DFT results

[rev-vdW-DF2] the reaction PhEt* + O* → cyclo[C(CHCH3)CHCHCHCHCH]* + OH* on Ru(0001), PhEt: ethylbenzene (remark: a lower path, on which other bonds change too, may exist): C-H separation at the saddle point for the dissociating bond = 1.48 Å, forming H-O bond distance at the TS = 1.15 Å, ν‡ (magnitude of the imaginary frequency, fixed slab) = 1123 cm^-1, net charge on the adsorbate at the saddle point (Bader partitioning) = -1.00 e, zero-point energy correction to the forward activation energy = -0.14 eV